ordered Mg₀.₂₅Cd₀.₇₅Te [No. 215] by SCAN+rVV10 => formation energy from the elements -0.6 eV per atom